| Crystal | Case | Functional | Remark | Ta 4f7/2 binding energy (referenced to the Fermi level, calibrated to one measured line) [eV] | Tantalum 4f7/2 core-electron binding energy shift (ΔCEBE) from the same level in the substrate [eV] |
|---|---|---|---|---|---|
| Ta(110) (clean surface) | surface Ta atom (bonded to H and 10 Ta; level with the adsorbate-free surface's top heavy atom; one of 2 alike) beside the adsorbed product of the step Et* → CH2=CH2* + H* (earlier: Et is adsorbed alone), adsorbed at an areal density of 0.81/nm² | PBEsol ΔSCF on r2SCAN+rVV10 geometries | the product may have lower forms | 21.87 | 0.31 |